PBEsol ΔSCF on r²SCAN+rVV10 geometries run on bare θ-TaN(0001), ending in Ta, surface Ta atom (bonded to 3 N, and to O of the adsorbate; level with the adsorbate-free surface's top heavy atom; one of 2 alike) beside reacted HCOOH (split into CH2O (on Ta) and O (on Ta)), coverage = 1.12/nm2 (remark: its lab check passed, but had no case like this; the surface is metastable, as it has a lower form; other products may be lower) finished: core-level Ta 4f7/2 binding-energy shift (relative to the substrate's own line) = -0.40 eV